{"compound": "P on a Si site at the Si-terminated CoSi2(111)/N-terminated wurtzite AlN(000-1) coincidence interface", "system": "solute on an Si site, 2.1 Å from the interface, 1.10 nm²/solute, 9:13 matched surface cells, rotated 13.9°, AlN strained by 0.7%/0.7%", "method": "r²SCAN", "remark": "not checked against measurements; an idealized interface, with no sites tried inside the AlN", "solute binding energy relative to a substitutional site in bulk CoSi2, negative if bound [eV]": -0.18}
{"compound": "gaseous IrH(SiHCl2)(acac)(cod)", "system": "acac: acetylacetonate, cod: 1,5-cyclooctadiene", "method": "ωB97X-D3(BJ)", "magnitude of the dipole moment [D]": 5.43}
{"compound": "a-Ga2O3", "system": "O atom (bonded to 4 Ga; 3.25 Å from the defect) at an O vacancy holding one H (charge -1; as H on metal; the missing O was bonded to 3 Ga; nearest metals Ga at 2.0 Å, Ga at 2.0 Å, Ga at 2.6 Å, Ga at 2.7 Å and Ga at 3.0 Å)", "method": "r²SCAN", "remark": "such values missed their lab check; a learned potential made the glass; metals trap two of the electrons", "C_Q (e²qQ/h) of ¹⁷O [MHz]": 2.43, "EFG tensor asymmetry": 0.88}
{"compound": "hydroxylated monoclinic HfO2(-111) surface bearing 2.3 terminal OH and 2.3 bridging OH per nm²", "system": "reaction O-H* + TaF5 → O-TaF4* + HF (first ligand exchange), in-plane supercell area of 1.31 nm²", "method": "r2SCAN+rVV10", "remark": "not checked against measurements", "reactant adsorption energy (negative if bound) [eV]": -3.82, "overall reaction energy ΔE (isolated reactants → isolated products) [eV]": -1.82, "energy of the separated products relative to the separated reactants for the best site identified [eV]": -2.23, "reaction energy ΔE from non-interacting reactants to adsorbed products, desorption not included [eV]": -2.53, "energy of desorption of the volatile reaction product [eV]": 0.71}
{"compound": "amorphous In-Zn-O with In:Zn = 1:3", "system": "Zn atom (bonded to 5 O; 3.48 Å from the defect) at an O vacancy with one H 2.5 Å away (charge -1; as H on metal; the missing O was bonded to 1 In and 3 Zn; the metals nearest to the vacant site are Zn at 1.5 Å, Zn at 1.7 Å, In at 2.1 Å, Zn at 2.1 Å and Zn at 3.1 Å)", "method": "r²SCAN", "remark": "not checked against measurements; a learned potential made the glass; it may ionize in a larger cell; metals trap two of the electrons, and in HSE06 such forms are almost never as stable as charge +1; without the cell's charged background, about 0.2 eV higher per unit of positive charge; with the core hole its sign may differ", "initial-state Zn 1s core-level shift (CLS) from the mean Zn binding energy in the defect-free film [eV]": -0.38, "initial-state zinc 1s core-electron binding energy minus that of the same atom without the defect [eV]": -0.24}
{"compound": "3C-silicon carbide", "space_group": "No. 216", "system": "Y(Si), net charge: +1, number of unpaired electrons: 2", "method": "PBEsol", "remark": "from a small supercell, whose images affect the defect strongly", "d(Y–C) for the 3 closest C atoms [Å]": 2.21, "stretching force constant between yttrium and each of its 3 nearest carbon atoms [eV/Å²]": 9.2, "d(Y–C) for the 4th nearest C atom [Å]": 2.22, "bond-stretching force constant k between Y and its 4th closest C atom [eV/Å²]": 10.1}
{"compound": "H_i in a-In-Ga-O (In:Ga = 1:5)", "system": "180-atom model no. 4", "method": "HSE06 + transition-state theory with r2SCAN prefactors", "remark": "a learned potential made the glass; the activation energy is too high, to judge by measurements", "log₁₀ D_eff (cm² s⁻¹) at 100 °C, accounting for trapping in charge state -1, with the Fermi level at the conduction-band minimum": -18.7, "log₁₀ D_eff (cm² s⁻¹) at 200 °C, accounting for trapping in charge state -1, with the Fermi level at the conduction-band minimum": -15.0, "log₁₀ D_eff (cm² s⁻¹) at 300 °C, accounting for trapping in charge state -1, with the Fermi level at the conduction-band minimum": -12.6}
{"compound": "bare β-Si3N4 (10-10) surface", "system": "surface Si atom (bonded to 3 N; 0.1 Å below the adsorbate-free surface's top heavy atom; one of 2 alike) beside reacted SiH4 (split into SiH3 (on N) and H (on Si)), adsorbate coverage of 0.76 per nm²", "method": "PBEsol ΔSCF on r2SCAN+rVV10 geometries", "remark": "its lab check passed, but had no case like this; other products may be lower", "Si 2p3/2 core-level binding energy (CLBE, from the surface's pre-adsorption vacuum level, aligned to one measured peak) [eV]": 108.27, "XPS chemical shift of Si 2p3/2 from the substrate component [eV]": 1.00}
{"compound": "amorphous Ga-Zn-O with Ga:Zn = 1:5", "system": "O atom (bonded to 1 Ga and 2 Zn; 2.43 Å from the defect) at an O vacancy (charge +2; the missing O was bonded to 4 Zn; nearest metals Zn at 2.0 Å, Zn at 2.2 Å, Zn at 2.6 Å, Zn at 2.9 Å and Zn at 3.3 Å)", "method": "r²SCAN", "remark": "not checked against measurements; a learned potential made the glass; without the cell's charged background, about 0.2 eV higher per unit of positive charge; with the core hole its sign may differ", "initial-state O 1s core-level shift (CLS) from the mean O binding energy in the defect-free film [eV]": -0.03, "initial-state oxygen 1s core-electron binding energy minus that of the same atom without the defect [eV]": 0.60}
{"compound": "clean (110) surface of InAs", "system": "C atom (in C6H14N; bonded to 3 H and C; one of 4 alike) of the adsorbed product of the step SiH3(NiPr2) → SiH3* + NiPr2*, adsorbate coverage of 0.64 per nm²", "method": "PBEsol ΔSCF on r2SCAN+rVV10 geometries", "remark": "its lab check passed, but had no case like this; the product may have lower forms", "C 1s core-level binding energy (CLBE, from the surface's pre-adsorption vacuum level, aligned to one measured peak) [eV]": 288.83}
{"compound": "anatase titanium dioxide", "system": "La(i), in the lowest-energy configuration along its migration path", "method": "HSE06", "remark": "a rival form or path lies close; not checked against measurements", "lowest diagonal component of the elastic dipole tensor in its principal axes, for charge state +3 and a Fermi level at the valence band edge (positive if it swells the crystal) [eV]": 42.8, "intermediate principal value of the elastic dipole tensor (positive = expansive) for charge state +3, Fermi level at the VBM [eV]": 55.2, "largest eigenvalue of the defect force-dipole tensor at charge +3, with the Fermi level at the valence band edge (positive when the defect expands the lattice) [eV]": 58.3}
{"compound": "MgO (magnesium oxide)", "system": "Sc(Mg)–v(Mg), charge +1, spin 1, about C2v symmetry, nucleus: O with 6 Mg at 2.08 to 2.14 Å, 2.94 Å from the atom with the most spin, mean of 4 alike", "method": "r2SCAN on HSE06 geometries", "remark": "HSE06, which gave the structure, may spread the hole too far; in a test radical the isotropic part was over 25% off the all-electron value", "¹⁷O hyperfine coupling (Axx + Ayy + Azz)/3 [MHz]": -1.87, "electron–nuclear dipolar coupling constant T for ¹⁷O (A∥ = A_iso + 2T) [MHz]": -2.91}
{"compound": "V_O + 2 F near the a-La2O3/a-SiO2 interface", "system": "0.5 Å into the a-La2O3 from interface 1", "method": "r²SCAN", "remark": "one site in one model; a nearby site is lower; a lower state of another sort isn't counted; a lower structure may be missing; not checked against measurements", "Eb (positive = bound) vs. 2 isolated interstitial F atoms 4.8 Å into a-SiO2, EF at the VBM of a-La2O3 [eV]": 6.60}
{"compound": "initially bare Mo(110), then modified (added Cl: 7.2 per nm²)", "system": "recoil ejection of MoCl from the surface, kick along the outward normal to the group MoCl as a whole with ligands that it shared with its neighbours, which has 10 Mo-Mo, 1 Mo-Cl and 2 Cl-Mo bonds to the surface and whose Mo lies 1.90 Å below the highest atom, 0.84 nm² cell at 0 K, one trajectory after a recoil of 10.42 eV", "method": "r2SCAN molecular dynamics", "ΔE_pot at 148.44 fs [eV]": 8.06, "ΔE_pot at 197.56 fs [eV]": 8.12, "ΔE_pot at 255.61 fs [eV]": 8.41}
{"compound": "HfN (hafnium nitride)", "space_group": "No. 225", "system": "Hf vacancy at the cation-centered (111) coherent twin boundary", "method": "PBEsol on r2SCAN geometries", "remark": "not checked against measurements; the reference site may not be converged", "E_seg at the site nearest the fault plane, negative for binding [eV]": 0.956, "segregation energy at the lowest-energy site near the fault (negative = bound) [eV]": 0.216}
{"compound": "α-cristobalite SiO2(101) with 4.9 single silanols per nm²", "system": "band of the Si-O stretch of O bonded to Mo and Si (mixed with the Mo-O stretch of O bonded to Mo and Si; one mode per cell) at the reacting site after the step O-MoCl3(OH)* + H2O → O-MoCl2(OH)2* + HCl (earlier: MoCl5 binds at O-H and loses Cl as HCl, then H2O replaces the grafted group's Cl with OH, releasing HCl), 1.6 nm² cell", "method": "PBEsol", "remark": "the product may have lower forms", "d_avg of the bonds involved in the stretching mode [Å]": 1.663}